Computed values

Calculations on Li on Ga's site in wurtzite GaN [P63mc] (neutral, 2 unpaired electrons, 1e20 defects/cm³, averaged over directions) with r²SCAN + T-matrix and Boltzmann transport (remark: this method missed its lab check; leaves out scattering by the defect's spin or reorientation; the change in the bonds probably reaches beyond the atoms calculated; sensitive to a small gap between the defect's levels) yield a lattice thermal conductivity at 200 K of 125 W/(m K), a lattice thermal conductivity at 400 K of 72.8 W/(m K) and a lattice thermal conductivity at 600 K of 54.1 W/(m K).